Calculated properties

formula & symmetry & case & theory & remark & shortest interatomic distance d(Ru–Ru) at the highest stress for pairs that were neighbours before straining [Å] & maximum Ru-Ru distance at maximum stress among pairs that are neighbors at zero strain [Å] \\
\hline
hexagonal ruthenium metal & P6$_{3}$/mmc & in shear on (0001) along [2-1-10], other stresses relaxed & r2SCAN meta-GGA & past the first instability in r2SCAN & 2.55 & 2.88 \\